1. Sb-doped Si3Ge (P-4m2, 2.08% of Si sites substituted, 7.5×10²⁰ cm⁻³), ordered alloy, periodic array of neutral dopants, site beside 2 Si and 2 Ge, at the undoped r2SCAN lattice, site symmetry mm2, no spin-orbit coupling: TASK on r2SCAN geometries (remark: the same calculation in HSE06 missed its lab check; another form is close in energy, and other methods may prefer it; the sampled k-points may miss some valleys) E_F − E_V 1.181 eV, m*_e,opt 0.435 m0, unscreened plasma frequency 1.55 eV